DFT results

PBEsol gives δ′-Ti2N (I41/amd) (at 7.5 GPa) a volumetric strain of -3.613 %.